Simulation summary

formula & space group & system & functional & remark & result \\
\hline
In4AlGa3P4As4 & P1 & - & GGA-PBEsol & - & directionally averaged hole effective mass (harmonic mean) 0.104 m_e; ΔE_mix vs. I212121 InGaPAs and I212121 InAlPAs 0.563 meV per atom \\
BiSbSeS2 & - & ultrathin sheet & PBE+D3(BJ) & - & directionally averaged hole effective mass (harmonic mean) 1.685 m_e \\
monoclinic ordered ThSe1.5S1.5 & Pm & - & rVV10 & - & directionally averaged hole effective mass (harmonic mean) 1.250 m_e; Voigt–Reuss–Hill shear modulus 15.70 GPa; modulus of elasticity (Hill average) 40.85 GPa; maximum zone-centre phonon frequency ω_max of the modelled cell 364.8 cm⁻¹; ΔE_mix vs. P21/m ThSe3 and P21/m ThS3 11.76 meV per atom; isotropic Poisson ratio (VRH) 0.301 \\
trigonal Sn4TeS3Se4 & P3m1 & ultrathin sheet, 2 ML & revPBE+D3(BJ) & - & directionally averaged hole effective mass (harmonic mean) 0.848 m_e \\
Sc3In2N5 & Immm & - & GGA-PBEsol & - & directionally averaged hole effective mass (harmonic mean) 0.438 m_e \\
Hf2AsO2Br & P21 & - & GGA-PBE & - & directionally averaged hole effective mass (harmonic mean) 0.609 m_e \\
monoclinic Al6As2PSb3 & Cm & - & optB88-vdW & - & directionally averaged hole effective mass (harmonic mean) 0.210 m_e; Voigt–Reuss–Hill shear modulus 35.64 GPa; modulus of elasticity (Hill average) 88.78 GPa; maximum zone-centre phonon frequency ω_max of the modelled cell 385.9 cm⁻¹ \\
Sn3SSe5 & Cm & sheet, 2 layers & PBEsol+D3 & - & directionally averaged hole effective mass (harmonic mean) 0.385 m_e \\
MgZn4O5 & Cm & - & PBE+D3 & - & directionally averaged hole effective mass (harmonic mean) 0.568 m_e \\
rhombohedral ordered AlP0.75As0.25 & R3m & - & GGA-PBE & - & directionally averaged hole effective mass (harmonic mean) 0.334 m_e; Voigt–Reuss–Hill shear modulus 45.19 GPa; modulus of elasticity (Hill average) 113.8 GPa; C11 147.3 GPa; C12 48.78 GPa \\
trigonal Al3In3SbP2As3 & P31m & - & r2SCAN+D3(BJ) & - & directionally averaged hole effective mass (harmonic mean) 0.228 m_e; Voigt–Reuss–Hill shear modulus 35.13 GPa; modulus of elasticity (Hill average) 90.05 GPa; maximum zone-centre phonon frequency ω_max of the modelled cell 401.2 cm⁻¹; ΔE_mix vs. P3m1 InAlPAs and P3m1 InAlSbAs -8.801 meV per atom; isotropic Poisson ratio (VRH) 0.282 \\
orthorhombic ordered AlP0.2As0.8 & Imm2 & - & RPBE & - & directionally averaged hole effective mass (harmonic mean) 0.261 m_e \\
rhombohedral BiSbTe3 & R-3m & ultrathin sheet, 1L & DFT-LDA & - & directionally averaged hole effective mass (harmonic mean) 0.355 m_e \\
hexagonal cesium rubidium magnesium chloride CsRbMg2Cl6 & P-6m2 & - & PBE+D3(BJ) & - & directionally averaged hole effective mass (harmonic mean) 1.804 m_e; Voigt–Reuss–Hill shear modulus 6.94 GPa; modulus of elasticity (Hill average) 18.37 GPa; ΔE_mix vs. P63/mmc CsMgCl3 and P63/mmc RbMgCl3 2.304 meV per atom \\
rhombohedral VCu3Se3S & R3m & - & GGA-PBEsol & - & directionally averaged hole effective mass (harmonic mean) 0.530 m_e; ΔE_mix vs. P-43m Cu3VSe4 and P-43m Cu3VS4 -2.158 meV per atom \\
orthorhombic ordered In0.6Al0.4As & Imm2 & - & DFT-LDA & doubtful: the gap is so narrow that the bands may be inverted & directionally averaged hole effective mass (harmonic mean) 0.330 m_e \\